Computed values

Formula; Symmetry; Case; Functional; Result
rhombohedral CaMgTe₂; R-3m; -; DFT-r2SCAN; calculated bandgap energy 2.18 eV
monoclinic ZrS₂Br₂; C2/m; (001) in-plane biaxial strain of -1%; DFT (LDA); "strain energy Es 1.420 meV per atom; mean in-plane stress (negative in compression) -0.952 GPa"